DFT results

Task: estimate the HSEsol result for CdF2 (cadmium fluoride) [Pnnm].
Answer: calculated E_g 4.8 eV
Experimentally, CdF2 (cubic fluorite, Fm-3m) has a band gap of 8.0 eV.

Q: What does HSEsol give for ScPb2TaO6 [Pmm2] (under uniaxial strain of +2% in the [001] direction, other dimensions fixed)?
A: The calculated E_g is 3.6 eV.

Task: estimate the PBE result for Si2CN4 [Aea2] (+2.4% biaxial strain in the (001) plane).
Answer: calculated E_g 4.3 eV

Q: What does HSE06@PBE give for KNaNb2O6 (potassium sodium niobate) [R3m]?
A: The calculated E_g is 4.2 eV.

Task: estimate the PBE0@PBE result for hexagonal yttrium orthoaluminate (under biaxial strain of +1.5% in the (11-20) plane).
Answer: calculated E_g 5.9 eV

Q: What does HSE03 give for La2BiAlO6 [P4/mmm]?
A: The calculated E_g is 0.0 eV.

Task: estimate the HSE06@PBE result for RuSbS [P2_1/c] (under uniaxial strain of -0.75% in the [010] direction).
Answer: calculated E_g 1.6 eV

Task: estimate the HSE06@PBE result for In2GaAl3N6 [Cm] (under biaxial strain of -1.5% in the (001) plane).
Answer: calculated E_g 2.6 eV